Within band alignment in G0W0 (on r2SCAN's bands), the (01-18) surface of Mg4TeSe2S (space group R3m) is found to have a G₀W₀ ionisation potential (IP) of 4.95 eV and an E$_{vac}$ − E$_{CBM}$ (G0W0, most stable face) of 3.06 eV.
The (001) surface of Ruddlesden–Popper Ba$_{3}$Zr$_{2}$O$_{7}$ was studied in band alignment in G0W0 (on r2SCAN's bands), where its G₀W₀ ionisation potential (IP) equals 5.19 eV and its E$_{vac}$ − E$_{CBM}$ (G0W0, most stable face) equals -0.02 eV.